First-principles data

ScFeIrRh intermetallic (space group No. 216) | r2SCAN | a-axis lattice constant: 6.216 Å